| Compound | Case | Theory | Remark | ΔE<sub>sub</sub> of Ru relative to the most stable Ru state there [eV] | Energy of substitutional Ru paired with an Rh-site vacancy, relative to the lowest-energy Ru state there [eV] | Relative energy of the Ru interstitial or interstitialcy, referenced to the most stable Ru state there [eV] |
|---|---|---|---|---|---|---|
| Ru diffusion along the coincidence interface of Rh(111) with O-terminated α-quartz SiO2(0001) | matched at 13:4 surface cells, rotated by 13.9°, SiO2 strained by -1.5% and -1.5% | DFT-r2SCAN | this method missed its lab check; an idealized interface | 0.00 | 0.28 | 0.93 |